Simulation summary

Crystal  Case  Method  Remark  As 3d XPS binding energy shift from the pristine host (initial-state approximation, one atom 1.4 Å away from the defect center) [eV]  Average change in arsenic 3d binding energy from its perfect-crystal value for 2 atoms 3.1 Å from the defect center (initial-state approximation) [eV]  Average change in arsenic 3d binding energy from its perfect-crystal value for 2 atoms 3.2 Å from the defect center (initial-state approximation) [eV]  Initial-state As 3d BE shift vs. pristine bulk (one atom at 4.2 Å from the defect center, lower-valued of 2 distinct environments there) [eV]  Initial-state As 3d core-level shift (CLS, binding-energy scale) from pristine bulk for one atom in the shell 4.2 Å from the defect center, higher in value of the shell's 2 site classes [eV]
GaAs  Si_Ga–Zn_Ga complex, charge state 0  r²SCAN  such values missed their lab check; one k-point can split like atoms by about 0.3 eV  0.06  0.36  -0.34  -0.35  0.38